Crystal; System; Functional; Remark; Orders of magnitude by which uptake on W(110) is faster than on ZnO at 350 °C
bare W(110) versus hydroxylated wurtzite ZnO(0001), with 5.6 bridging OH per nm²; "initial uptake of tetrakis(dimethylamido)hafnium after the inhibitor (dimethylamino)trimethylsilane (100 Pa; a layer with a one-molecule gap in each cell wherever it stays), at 10 Pa precursor"; transition-state theory on r2SCAN+rVV10 (no better than guessing on published processes); "this method missed its lab check on sticking probabilities; first steps on ideal surfaces, not a film's selectivity; this approach missed its lab check on selectivity; uptake on W(110) may be too high"; 0.0